{"formula": "ε-W2C", "xc": "rSCAN", "volume [Å³ per atom]": 12.5}
{"formula": "Ta2O5", "sg": "Cmmm, orthorhombic", "case": "+1.2% biaxial strain in the (100) plane", "xc": "PBEsol", "energy relative to the unstrained cell [meV/atom]": 5.994, "mean in-plane stress, positive in tension [GPa]": 5.728}
{"formula": "Ti3Se2Te4", "sg": "P-3m1, trigonal", "xc": "rVV10", "density [g/cm³]": 5.766, "mean distance to the nearest neighbour [Å]": 2.731, "lattice constant a [Å]": 3.733, "lattice constant c [Å]": 19.38, "mean distance from the Ti site to its 6 nearest neighbours [Å]": 2.731}
{"formula": "WSTe", "sg": "Pm", "xc": "HSE06+D3(BJ)", "calculated band gap [eV]": 1.24}
{"formula": "ZnCdSn3O8", "sg": "Cm, monoclinic", "xc": "AM05", "remark": "doubtful", "hole mass (harmonic mean over directions) [m_e]": 2.169}
{"formula": "In3Al2P2As3", "sg": "R3m, rhombohedral", "xc": "PBEsol", "mean electron effective mass [electron masses]": 0.06}
{"formula": "BaLa2Au", "sg": "P4mm, tetragonal", "xc": "PET-MAD-S 1.6 (machine-learned potential)", "volume [Å³ per atom]": 35.7}
{"formula": "Al3NiPt4", "sg": "I4/mmm", "xc": "PET-OMat-S (machine-learned potential)", "shear modulus (Hill average) [GPa]": 83.26, "Young's modulus (Hill average) [GPa]": 219.0, "highest zone-centre vibration of the computed cell [cm⁻¹]": 340.6, "Poisson's ratio (Hill average)": 0.315, "longitudinal speed of sound in a polycrystal [km/s]": 4.786, "transverse speed of sound in a polycrystal [km/s]": 2.485}
{"formula": "Pt2CuAl", "sg": "P4/mmm, tetragonal", "xc": "PBEsol", "elastic Debye temperature [K]": 353.0}
{"formula": "RhPtNi2Cu4", "sg": "Fmm2, orthorhombic", "xc": "PET-OMat-S (machine-learned potential)", "volume [Å³ per atom]": 12.4}
{"formula": "Ga7As6P", "sg": "I-4m2, tetragonal", "xc": "PBEsol", "hole mass (harmonic mean over directions) [m_e]": 0.089, "shear modulus (Hill average) [GPa]": 44.52, "Young's modulus (Hill average) [GPa]": 110.5, "elastic constant C11 [GPa]": 138.6, "elastic constant C12 [GPa]": 24.74}
{"formula": "Ta2CrRu", "sg": "Fm-3m, cubic", "case": "on the lattice of Ta2WRu", "xc": "rMS-RPBEl", "net magnetic moment [μB per atom]": 0.00}
{"formula": "Ti2Zn3Ga", "sg": "Pmm2", "xc": "r²SCAN", "density [g/cm³]": 6.685, "mean distance to the nearest neighbour [Å]": 2.553, "lattice constant a [Å]": 2.923, "lattice constant b [Å]": 4.216, "lattice constant c [Å]": 7.287, "mean distance from the Ti site to its 14 nearest neighbours [Å]": 2.850}
{"formula": "HgSc4Sb4S", "sg": "R3m", "xc": "LDA", "mean electron effective mass [electron masses]": 0.36}
{"formula": "Be2PbS3", "sg": "P-3m1, trigonal", "xc": "r²SCAN", "density of states within about 0.2 eV of the Fermi level [states/eV per atom]": 0.067}
{"formula": "BAlAs2", "sg": "Pmm2", "case": "+3% biaxial strain in the (001) plane, other dimensions held", "xc": "PBEsol", "remark": "without LO-TO splitting", "highest zone-center phonon frequency [cm⁻¹]": 586}